| Compound | Symmetry | System | observed | Functional | Remark | Result |
|---|---|---|---|---|---|---|
| GaSc5N6 | Amm2 | -1% biaxial strain in the (001) plane | - | r2SCAN | - | m_h* (harmonic average over directions) 0.389 m₀; strain energy E_s 2.319 meV/atom; half-trace of the in-plane stress tensor (compression negative) -2.624 GPa |
| cubic perovskite BaZrO3 | - | +1.5% axial strain in the [001] direction | - | r2SCAN | doubtful | m_h* (harmonic average over directions) 1.306 m₀ |
| ordered Sc0.5In0.5N | #166 | - | - | r2SCAN+rVV10 | - | m_h* (harmonic average over directions) 0.421 m₀ |
| beta-CuCl | - | uniaxial [1-100] strain of +1.6%, laterally clamped | unstrained CuCl (F-43m): hole mass 2 m_e | revPBE | - | m_h* (harmonic average over directions) 1.375 m₀; strain energy E_s 0.804 meV/atom; uniaxial stress (+ tensile, − compressive) 0.727 GPa |
| ordered Cd0.5Zn0.5Te | #160 | (0001) plane strained biaxially by +1% | - | PBE+rVV10L | - | m_h* (harmonic average over directions) 0.155 m₀ |
| B3P2As | I-4m2 | +1% uniaxial strain along [100], other dimensions held | - | LDA | - | m_h* (harmonic average over directions) 0.267 m₀; strain energy E_s 1.379 meV/atom; uniaxial stress (+ tensile, − compressive) 3.766 GPa |
| Na2Cd3Te4 | P-43m | - | - | AM05 | - | m_h* (harmonic average over directions) 0.278 m₀; Voigt–Reuss–Hill shear modulus 8.19 GPa; Young's modulus (Voigt–Reuss–Hill average) 22.52 GPa; C11 41.22 GPa; C12 24.51 GPa |
| Hf2 O6 Sn1 Sr1 | #123 | - | - | revPBE | doubtful | m_h* (harmonic average over directions) 1.944 m₀ |
| S7 Se1 Sn2 Zr2 | #156 | at 2 gigapascals | - | PBE+D3(BJ) | - | m_h* (harmonic average over directions) 0.302 m₀ |
| HgBeS2 | P3m1 | - | - | PBEsol | - | m_h* (harmonic average over directions) 0.355 m₀; Voigt–Reuss–Hill shear modulus 29.37 GPa; Young's modulus (Voigt–Reuss–Hill average) 77.28 GPa; C11 92.11 GPa; C12 45.62 GPa |
| Ba2 O6 Sn1 Ti1 | #123 | -1.2% axial strain in the [001] direction | - | SCAN | doubtful | m_h* (harmonic average over directions) 1.157 m₀ |
| Al4 Mg1 O8 Zn1 | #216 | (001) plane strained biaxially by +2.25% | - | PBE | - | m_h* (harmonic average over directions) 1.196 m₀; strain energy E_s 7.218 meV/atom; half-trace of the in-plane stress tensor (compression negative) 5.316 GPa |
| Ni1 O6 Ti2 Zn1 | #146 | - | - | PBE | doubtful | m_h* (harmonic average over directions) 4.211 m₀ |
| Ga5AlN6 | Cm | +3% biaxial strain in the (001) plane | - | PBE+D3(BJ) | - | m_h* (harmonic average over directions) 0.398 m₀ |
| B2 F8 Li1 Na1 | #38 | - | - | PBEsol | doubtful | m_h* (harmonic average over directions) 6.022 m₀ |
| Au1 K1 S5 | #72 | - | - | PBEsol | doubtful: the differences between the cells may be largely numerical noise or rounding | m_h* (harmonic average over directions) 1.662 m₀ |
| Cl6 Si1 Zn1 | - | 2D form | - | PBEsol | - | m_h* (harmonic average over directions) 1.846 m₀ |
| In1 Li1 Se2 | #33 | (010) plane strained biaxially by -2% | - | PBEsol | - | m_h* (harmonic average over directions) 0.467 m₀; strain energy E_s 3.427 meV/atom; half-trace of the in-plane stress tensor (compression negative) -0.979 GPa |
| GeSi4C5 | Cm | at 4 GPa | - | GFN1-xTB (tight binding) | - | m_h* (harmonic average over directions) 0.703 m₀ |
| H1 La1 O1 | #70 | at 12 gigapascals | - | r2SCAN+SOC | - | m_h* (harmonic average over directions) 1.201 m₀ |
| Hf1 O5 W1 | #107 | at 6 gigapascals | - | LAK | doubtful | m_h* (harmonic average over directions) 1.624 m₀ |
| Na8SeS3 | Pm-3m | - | - | revPBE | - | m_h* (harmonic average over directions) 0.992 m₀ |
| Al1 Lu2 O6 Sc1 | #87 | - | - | r2SCAN+rVV10 | doubtful | m_h* (harmonic average over directions) 1.302 m₀ |
| ordered Hf0.5Zr0.5O2 | #115 | -1.6% axial strain in the [110] direction | - | WC | doubtful | m_h* (harmonic average over directions) 1.234 m₀ |
| rock-salt RbI | Fm-3m | at 3 GPa | - | r2SCAN | - | m_h* (harmonic average over directions) 0.923 m₀ |
| B1 N2 Sb1 | #164 | uniaxial [0001] strain of +4.5%, laterally clamped | - | LDA | - | m_h* (harmonic average over directions) 0.560 m₀ |
| ordered Cs0.5Rb0.5Cl | #123 | under biaxial strain of +2% in the (001) plane, other dimensions fixed | - | PBE | doubtful | m_h* (harmonic average over directions) 1.753 m₀ |
| ordered Mg0.4Hg0.6Se | #44 | - | - | PBEsol | doubtful: the gap is so narrow that the bands may be inverted | m_h* (harmonic average over directions) 0.085 m₀ |
| Pt1 Se4 Zr1 | #11 | - | - | rev-vdW-DF2 | doubtful | m_h* (harmonic average over directions) 0.589 m₀ |
| beta-Zn2V2O7 | #12 | at 3 gigapascals | - | PBE | doubtful | m_h* (harmonic average over directions) 2.253 m₀ |
| Ga2 Se3 | #178 | - | - | PBEsol | - | m_h* (harmonic average over directions) 0.541 m₀ |
| LaYH6O6 | P-6 | -1.2% biaxial strain in the (0001) plane | - | MS2 | - | m_h* (harmonic average over directions) 1.044 m₀; strain energy E_s 1.325 meV/atom; half-trace of the in-plane stress tensor (compression negative) -1.391 GPa |